Q: What does r2SCAN+rVV10 give for BeZn3O4 (I-42m)?
A: The density-of-states mass of the electrons is 0.29 mₑ, the density-of-states mass of the holes is 3.06 mₑ, the electrons' least distance to the next band, among the states near their edge is 3.89 eV, the electron mass in the lightest direction is 0.29 mₑ, the electron mass in the heaviest direction is 0.30 mₑ and the distance from the electrons' edge to the other spin's is 0.00 eV.

Task: estimate the r2SCAN result for chalcopyrite copper gallium sulfide.
Answer: density-of-states mass of the electrons 0.18 mₑ, density-of-states mass of the holes 0.94 mₑ, electrons' least distance to the next band, among the states near their edge 1.03 eV, electron mass in the lightest direction 0.18 mₑ, electron mass in the heaviest direction 0.19 mₑ and distance from the electrons' edge to the other spin's 0.00 eV
In the lab, CuGaS2 (I-42d) shows an electron mass of 0.13 m_e (phase-shift-difference).

Task: estimate the r2SCAN+rVV10 result for zinc hexafluorosilicate (ZnSiF6) (R-3).
Answer: density-of-states mass of the electrons 0.57 mₑ, density-of-states mass of the holes 10.82 mₑ, electron mass in the lightest direction 0.54 mₑ, electron mass in the heaviest direction 0.59 mₑ, distance from the electrons' edge to the other spin's 0.00 eV and holes' least distance to the next band, among the states near their edge 0.06 eV

Task: estimate the r2SCAN+rVV10 result for GaSiO3 (P-31m).
Answer: density-of-states mass of the electrons 0.43 mₑ, density-of-states mass of the holes 0.88 mₑ, electrons' least distance to the next band, among the states near their edge 1.85 eV, electron mass in the lightest direction 0.34 mₑ, electron mass in the heaviest direction 0.50 mₑ and distance from the electrons' edge to the other spin's 0.00 eV

Task: estimate the r2SCAN+rVV10 result for tialite (aluminum titanate).
Answer: density-of-states mass of the electrons 2.90 mₑ, density-of-states mass of the holes 1.30 mₑ, electrons' least distance to the next band, among the states near their edge 0.00 eV, electron mass in the lightest direction 1.81 mₑ, electron mass in the heaviest direction 4.21 mₑ and distance from the electrons' edge to the other spin's 0.00 eV

Task: estimate the r2SCAN+rVV10 result for Ho4O4S3 (Amm2).
Answer: density-of-states mass of the electrons 0.91 mₑ, density-of-states mass of the holes 1.19 mₑ, electrons' least distance to the next band, among the states near their edge 1.00 eV, electron mass in the lightest direction 0.14 mₑ, electron mass in the heaviest direction 4.79 mₑ and distance from the electrons' edge to the other spin's 0.00 eV

Q: What does r2SCAN+rVV10 give for Dy3NTe3 (P21/c)?
A: The density-of-states mass of the electrons is 1.60 mₑ, the density-of-states mass of the holes is 0.52 mₑ, the electrons' least distance to the next band, among the states near their edge is 0.08 eV, the electron mass in the lightest direction is 0.69 mₑ, the electron mass in the heaviest direction is 1.56 mₑ and the distance from the electrons' edge to the other spin's is 0.00 eV.

Task: estimate the r2SCAN+rVV10 result for GdBN2 (R-3c).
Answer: density-of-states mass of the electrons 0.43 mₑ, density-of-states mass of the holes 2.50 mₑ, electrons' least distance to the next band, among the states near their edge 0.16 eV, electron mass in the lightest direction 0.53 mₑ, electron mass in the heaviest direction 0.72 mₑ and distance from the electrons' edge to the other spin's 0.16 eV

Q: What does r2SCAN give for ScP5 (P21/m)?
A: The density-of-states mass of the electrons is 0.67 mₑ, the density-of-states mass of the holes is 1.02 mₑ, the mean hole mass in r2SCAN is 0.71 mₑ, the electrons' least distance to the next band, among the states near their edge is 0.51 eV, the electron mass in the lightest direction is 0.34 mₑ and the electron mass in the heaviest direction is 0.53 mₑ.

Q: What does r2SCAN, at 300 K give for SnZn8Cd3Te12 (P1)?
A: The density-of-states mass of the electrons is 0.15 mₑ and the density-of-states mass of the holes is 1.72 mₑ.

Q: What does r2SCAN give for hexagonal lithium peroxide?
A: The density-of-states mass of the electrons is 1.37 mₑ, the density-of-states mass of the holes is 10.20 mₑ, the electrons' least distance to the next band, among the states near their edge is 2.23 eV, the electron mass in the lightest direction is 0.41 mₑ, the electron mass in the heaviest direction is 2.62 mₑ and the distance from the electrons' edge to the other spin's is 0.00 eV.

Q: What does r2SCAN, without spin-orbit coupling, at 300 K give for GaScO3 (C2/m)?
A: The density-of-states mass of the electrons is 0.48 mₑ and the density-of-states mass of the holes is 5.62 mₑ.